First-principles data

Ga4Sn2TeS [I-4]
functional: r2SCAN
computed minimum direct band gap: 0.266 eV

YGa4AlN6 [P3m1, no. 156]
functional: HSE06
computed minimum direct band gap: 3.081 eV

Ti2WNi [Fm-3m, no. 225], +1.5% strain applied along the [001] axis
functional: HSEsol+SOC
computed E_gap: 0.00 eV

LaLuO3 [P-6m2]
functional: PBEsol
θD from elastic constants: 313.8 K

rhombohedral perovskite lanthanum aluminum oxide, +1% strain applied along the [11-20] axis
functional: r2SCAN
remark: without LO-TO splitting
highest Γ-point phonon frequency: 764 1/cm

KTlO [R-3m, no. 166]
functional: HSE06+D3
computed minimum direct band gap: 2.449 eV

MgB [R-3m, no. 166]
functional: r²SCAN-L
DOS within ~0.2 eV of EF: 0.226 states/eV per atom
average vF: 6.978 10⁵ m/s
direction-averaged Drude plasma frequency: 5.661 eV
basal-plane Drude plasma energy ħω_p: 6.069 eV
intraband plasma frequency ωp (E ∥ c): 4.741 eV
directionally averaged resistivity–mean free path product: 13.17 10⁻¹⁶ Ω m²

ordered Sn0.125Si0.375Ge0.5 [P3m1, no. 156], under 0.5 GPa pressure
functional: optB88-vdW
computed E_gap: 0.00 eV